Simulation summary

ωB97X-D3(BJ) predicts that gaseous AuCl3 (name: gold trichloride) has a zero-point vibrational energy of 0.095 eV.

ωB97X-D3(BJ) predicts that gaseous Sn(CF3)⁺ (singlet, cation of: (trifluoromethyl)tin) has a zero-point vibrational energy of 0.349 eV, a lowest harmonic vibrational wavenumber of 75 1/cm and a highest harmonic vibrational frequency of 1166 1/cm.

ωB97X-D3(BJ) predicts that gaseous Bi(SH)2 (name: bis(sulfanyl)bismuth) has a zero-point vibrational energy of 0.496 eV, a lowest harmonic vibrational wavenumber of 99 1/cm and a highest harmonic vibrational frequency of 2752 1/cm.

ωB97X-D3(BJ) gives gaseous BeCl⁺ (singlet, cation of: beryllium monochloride) a zero-point vibrational energy of 0.063 eV and a vibrational frequency (harmonic) of 1013 1/cm.

ωB97X-D3(BJ) gives gaseous 4-NCC6H4NH2 (name: 4-aminobenzonitrile) a zero-point vibrational energy of 3.185 eV.

ωB97X-D3(BJ) predicts that gaseous PtMe2(cod)⁻ (doublet, anion of: (1,5-cyclooctadiene)dimethylplatinum) (remark: more diffuse functions might bind the anion more; the ion is at best metastable) has a zero-point vibrational energy of 6.874 eV.

ωB97X-D3(BJ) gives gaseous TaF4(OtBu) (name: (tert-butoxo)tetrafluorotantalum) a zero-point vibrational energy of 3.688 eV.

ωB97X-D3(BJ) gives gaseous Mo(CNMe)⁻ (quartet, anion of: (methyl isocyanide)molybdenum) a zero-point vibrational energy of 1.243 eV, a lowest harmonic vibrational wavenumber of 122 1/cm and a highest harmonic vibrational frequency of 3081 1/cm.

ωB97X-D3(BJ) predicts that gaseous GaMe2(Me-amd) (name: (N,N'-dimethylacetamidinato)dimethylgallium) has a zero-point vibrational energy of 5.550 eV.

ωB97X-D3(BJ) gives gaseous SiCl2(AsH3)⁺ (doublet, cation of: (arsine)dichlorosilicon) a zero-point vibrational energy of 0.804 eV, a lowest harmonic vibrational wavenumber of 88 1/cm and a highest harmonic vibrational frequency of 2406 1/cm.

ωB97X-D3(BJ) gives gaseous SiCl2(NHMe2)⁺ (doublet, cation of: dichloro(dimethylamine)silicon) a zero-point vibrational energy of 2.756 eV.

ωB97X-D3(BJ) predicts that gaseous C2F4 (name: tetrafluoroethylene) has a zero-point vibrational energy of 0.597 eV, a lowest harmonic vibrational wavenumber of 201 1/cm and a highest harmonic vibrational frequency of 1955 1/cm.

ωB97X-D3(BJ) predicts that gaseous RhOCl⁺ (doublet, cation of: chlorooxorhodium) (remark: a ground state's spin is unsure) has a zero-point vibrational energy of 0.097 eV.

ωB97X-D3(BJ) gives gaseous AlCl(OH)2⁻ (doublet, anion of: chlorodihydroxoaluminium) a zero-point vibrational energy of 0.751 eV, a lowest harmonic vibrational wavenumber of 135 1/cm and a highest harmonic vibrational frequency of 3922 1/cm.

ωB97X-D3(BJ) gives gaseous Al(OEt)⁺ (doublet, cation of: ethoxoaluminium) a zero-point vibrational energy of 1.935 eV.

ωB97X-D3(BJ) predicts that gaseous Si(O)H(OH) (name: hydrido(hydroxo)oxosilicon) has a zero-point vibrational energy of 0.718 eV, a lowest harmonic vibrational wavenumber of 335 1/cm and a highest harmonic vibrational frequency of 3883 1/cm.